Calculations on a full inhibitor layer of butanethiol (bound by BuSH + NH2* → C4H9S* + NH3) on amine-functionalized monoclinic HfO2(001) bearing 3.8 bridging NH2 and 3.8 bridging OH groups per square nanometer (surface cell area 1.06 nm², 3.8 molecules nm⁻²) with r²SCAN+rVV10 (remark: the slab has a lower form) yield a maximum opening diameter after the weakest-bound molecule is lost of 3.0 Å, a van der Waals surface coverage of 0.94, a largest pinhole diameter of 0.5 Å and a mean z_top of the molecules above the surface of 5.0 Å.

With r²SCAN+rVV10, we obtain for a full inhibitor layer of acetylacetone (enol) (bound by Hacac + NH2* → C5H7O2* + NH3) on amorphous Si3N4 film surface with NH2 and NH site densities of 4.3 and 4.3 nm⁻², respectively (surface cell area 1.16 nm², 3.4 molecules nm⁻²) (remark: one patch of a glass that a learned potential made; the slab has a lower form; this layer may not form) a maximum opening diameter after the weakest-bound molecule is lost of 3.9 Å, a van der Waals surface coverage of 0.93, a largest pinhole diameter of 1.2 Å and a mean z_top of the molecules above the surface of 4.0 Å.